{"compound": "hexagonal WB3P5", "space_group": "P6_3mc, No. 186", "system": "no spin", "method": "r²SCAN", "cell volume per atom [A^3/atom]": 13.2}
{"compound": "BaPtTe", "space_group": "P213", "method": "r²SCAN", "cell volume per atom [A^3/atom]": 30.5}